r2SCAN ΔSCF on r2SCAN+rVV10 geometries predicts that a Si atom (bonded to 3 C and Cl) of intact adsorbed SiMe3Cl on bare Cu(100) slab (surface coverage 0.99 nm⁻²) (remark: not checked against measurements) has an initial-state part of the Si 2p3/2 shift (relative to Si bonded to 3 C and Cl in gaseous SiMe3Cl, after adding the adsorbate-free surface's work function) of 1.07 eV.
r2SCAN ΔSCF on r2SCAN+rVV10 geometries predicts that a Si atom (bonded to 3 C and Cl) of intact adsorbed SiMe3Cl on bare 4H-polytype SiC(112̄0) (surface coverage 0.93 nm⁻²) (remark: not checked against measurements; at best metastable, as a reacted form is lower) has an initial-state part of the Si 2p3/2 shift relative to Si bonded to 3 C and Cl in gaseous SiMe3Cl of 1.63 eV.